reaction H2O* → OH* + H* on Ru(0001) precovered with 1.3 hfac per nm², 1.59 nm² cell, hfac: hexafluoroacetylacetonate | harmonic transition-state theory on r2SCAN+rVV10//rev-vdW-DF2 (remark: the same calculation in rev-vdW-DF2 missed its lab check on clean surfaces' barriers; the barrier may be too high, as the path starts above the reactants' lowest state; any barrier to entering the layer is left out) | log₁₀ of the reaction probability per gas-surface collision at 300 °C, without blocking by the layer: -2.7
the reaction (CH3)2NNH2* → N(CH3)2* + NH2* on Mo(110) precovered with 10.7 O per nm², 1.12 nm² cell | harmonic transition-state theory on r2SCAN+rVV10//rev-vdW-DF2 (remark: the same calculation in rev-vdW-DF2 missed its lab check on clean surfaces' barriers; the layer has a lower arrangement that the search missed; any barrier to entering the layer is left out) | log₁₀ of the reaction probability per gas-surface collision at 300 °C, without blocking by the layer: 0.0